Simulation summary

| crystal | space group | case | functional | remark | isotropic ²⁹Si hyperfine coupling a [MHz] | axial ²⁹Si hyperfine coupling b (A∥ = a + 2b) [MHz] |
|---|---|---|---|---|---|---|
| Si-I | - | Cᵢ–Pt_{Si}, charge +1, spin 1/2, about Cs symmetry, nucleus: Si with 4 Si at 2.34 to 2.36 Å, 3.19 Å from the atom with the most spin, mean of 2 alike | PBEsol on HSE06 geometries | the isotropic part lacks core polarization | -32.2 | -4.28 |
| 4H-SiC | P6₃mc | V_{Si}–As_{Si}, 4H polytype, charge -1, spin 1, on the quasi-cubic site of Si and the quasi-cubic site of Si, about C1 symmetry, nucleus: Si with 4 C at 1.83 to 1.90 Å, 4.92 Å from the atom with the most spin | HSE06 | the isotropic part lacks core polarization | 16.9 | 0.21 |
| beta-Si3N4 | P63/m | Sb on N's site, charge -1, spin 1/2, on the N site with 3 Si at a mean 1.74 Å, about Cs symmetry, nucleus: Si with 4 N at 1.73 to 1.74 Å, 4.59 Å from the atom with the most spin | DD-PBE0 on HSE06 geometries | this charge is never the stable one; the isotropic part lacks core polarization | -56.2 | -3.41 |
| low quartz (SiO₂) | - | P_{Si}–B_{Si}, charge -1, spin 1/2, about C1 symmetry, nucleus: Si with 4 O at 1.60 to 1.63 Å, 3.13 Å from the atom with the most spin | PBEsol on HSE06 geometries | this charge is never the stable one; the isotropic part lacks core polarization | -16.4 | -2.22 |